DFT results

Ir (Fm-3m), solute Rh atoms by PBEsol on r2SCAN geometries (remark: the same calculation in r2SCAN missed its lab check on differences between solutes) => equilibrium activation energy of diffusion by vacancies, from its most stable site 4.61 eV
Al (Fm-3m), solute Li atoms by optB86b-vdW on r2SCAN geometries (remark: the same calculation in r2SCAN missed its lab check on differences between solutes) => equilibrium activation energy of diffusion by vacancies, from its most stable site 1.18 eV
Ta (Im-3m), solute Li atoms by r²SCAN (remark: this method missed its lab check on differences between solutes) => equilibrium activation energy of diffusion by vacancies, from its most stable site 3.79 eV
Nb (Im-3m), solute K atoms by RPBE on r2SCAN geometries (remark: the same calculation in r2SCAN missed its lab check on differences between solutes) => equilibrium activation energy of diffusion by vacancies, from its most stable site 2.49 eV